1. In- and Nb-codoped o-ZrO2 (Pca2₁), In at 12.5% and Nb at 12.5% of the cation sublattice, unstressed, one Zr24In4Nb4O64 special quasi-random structure, single-domain, long axis labelled 1, positive 3 along the polarization relative to the fluorite parent phase: DFT-HSE06 (remark: not checked against measurements) elastic constant C44 81 GPa, elastic constant C55 62 GPa, elastic constant C66 104 GPa
2. polar orthorhombic (Pca21) HfO2 with Cr on 6.25% of the cation sites and compensating vacancies on 1.56% of the O sites, stress-free, one quasi-random Hf30Cr2O63 cell, single domain, axis 1 the long one and 3 along the polarization as counted from fluorite: DFT-HSE06 (remark: not checked against measurements) elastic constant C44 93 GPa, elastic constant C55 74 GPa, elastic constant C66 125 GPa
3. polar orthorhombic (Pca21) ZrO2 with Zn on 3.12% of the cation sites and compensating vacancies on 1.56% of the O sites, ε_biax = +2%, (111) film, one Zr31ZnO63 SQS, monodomain, axes: 1 long, 3 along P (P = 0 in fluorite): r²SCAN+rVV10 (remark: not checked against measurements) elastic constant C44 71 GPa, elastic constant C55 57 GPa, elastic constant C66 91 GPa
4. polar orthorhombic (Pca21) HfO2 with Gd on 3.12% of the cation sites, Sc on 3.12% of the cation sites and compensating vacancies on 1.56% of the O sites, stress-free, one quasi-random Hf30GdScO63 cell, single domain, axis 1 the long one and 3 along the polarization as counted from fluorite: DFT-r2SCAN (remark: not checked against measurements) elastic constant C44 90 GPa, elastic constant C55 83 GPa, elastic constant C66 122 GPa
5. polar orthorhombic (Pca21) HfO2 with Nd on 6.25% of the cation sites and compensating vacancies on 1.56% of the O sites, ε_biax = 0%, (111) film, one Hf30Nd2O63 SQS, monodomain, axes: 1 long, 3 along P (P = 0 in fluorite): DFT (LDA) (remark: not checked against measurements) elastic constant C44 90 GPa, elastic constant C55 88 GPa, elastic constant C66 124 GPa
6. polar orthorhombic (Pca21) HfO2 with Al on 12.5% of the cation sites and compensating vacancies on 3.12% of the O sites, ε_biax = -2%, (111) film, one Hf28Al4O62 SQS, monodomain, axes: 1 long, 3 along P (P = 0 in fluorite): r²SCAN+rVV10 (remark: not checked against measurements; a more distorted form of the stress-free polar phase is lower) elastic constant C44 80 GPa, elastic constant C55 49 GPa, elastic constant C66 105 GPa
7. polar orthorhombic (Pca21) HfO2 with In on 6.25% of the cation sites and compensating vacancies on 1.56% of the O sites, stress-free, one quasi-random Hf30In2O63 cell, single domain, axis 1 the long one and 3 along the polarization as counted from fluorite: DFT-HSE06 (remark: not checked against measurements) elastic constant C44 92 GPa, elastic constant C55 82 GPa, elastic constant C66 120 GPa
8. La- and Nb-codoped o-ZrO2 (Pca2₁), La at 3.12% and Nb at 3.12% of the cation sublattice, unstressed, one Zr30LaNbO64 special quasi-random structure, single-domain, long axis labelled 1, positive 3 along the polarization relative to the fluorite parent phase: DFT (LDA) (remark: not checked against measurements) elastic constant C44 84 GPa, elastic constant C55 89 GPa, elastic constant C66 125 GPa
9. polar orthorhombic (Pca21) ZrO2 with Gd on 12.5% of the cation sites and compensating vacancies on 3.12% of the O sites, unstressed, one Zr28Gd4O62 special quasi-random structure, single-domain, long axis labelled 1, positive 3 along the polarization relative to the fluorite parent phase: r²SCAN+rVV10 (remark: not checked against measurements; a more distorted form of the stress-free polar phase is lower) elastic constant C44 69 GPa, elastic constant C55 66 GPa, elastic constant C66 97 GPa
10. polar orthorhombic (Pca21) ZrO2 with Al on 6.25% of the cation sites and compensating vacancies on 1.56% of the O sites, unstressed, one Zr30Al2O63 special quasi-random structure, single-domain, long axis labelled 1, positive 3 along the polarization relative to the fluorite parent phase: DFT (LDA) (remark: not checked against measurements) elastic constant C44 65 GPa, elastic constant C55 43 GPa, elastic constant C66 99 GPa
11. polar o-HfO2 with 6.25% of the cations replaced by C, unstressed, one Hf30C2O64 special quasi-random structure, single-domain, long axis labelled 1, positive 3 along the polarization relative to the fluorite parent phase: r²SCAN+rVV10 (remark: not checked against measurements) elastic constant C44 82 GPa, elastic constant C55 82 GPa, elastic constant C66 116 GPa
12. polar orthorhombic (Pca21) ZrO2 with Se on 6.25% of the anion sites, stress-free, Zr32O60Se4 cell, single domain, axis 1 the long one and 3 along the polarization as counted from fluorite: DFT-r2SCAN (remark: not checked against measurements) elastic constant C44 49 GPa, elastic constant C55 70 GPa, elastic constant C66 96 GPa